{"compound": "NH3 on Ir(111) at an initial Cp coverage of 1.9 nm⁻²", "system": "supercell area of 1.61 nm²", "method": "optB88-vdW//rev-vdW-DF2", "remark": "the same calculation in rev-vdW-DF2 missed its lab check on clean surfaces; the layer has a lower arrangement that the search missed; the clean surface's cell may differ in width", "change in adsorption energy from the clean surface (positive if weaker) [eV]": 0.33}
{"compound": "AlH3(N(CH3)3) on Ru(0001) with an Cl precoverage of 5.9 nm⁻²", "system": "supercell area of 1.02 nm²", "method": "rev-vdW-DF2", "remark": "this method missed its lab check on clean surfaces; it may split as it lands", "change in adsorption energy from the clean surface (positive if weaker) [eV]": 0.68}
{"compound": "O(ads) on Rh(211) precovered with acac (C5H7O2) at 1.7 ligands/nm²", "system": "1.78 nm² cell, acac: acetylacetonate", "method": "rev-vdW-DF2", "remark": "this method missed its lab check on clean surfaces; the clean surface's cell may differ in width", "change in adsorption energy from the clean surface (positive if weaker) [eV]": -0.02}
{"compound": "MoOCl3 on the (110) surface of molybdenum precovered with 10.7 silicon atoms per nm²", "system": "supercell area of 1.12 nm²", "method": "rev-vdW-DF2", "remark": "this method missed its lab check on clean surfaces; the surface itself rearranges; an adsorbed state may be short-lived; it may split as it lands", "change in adsorption energy from the clean surface (positive if weaker) [eV]": 2.98}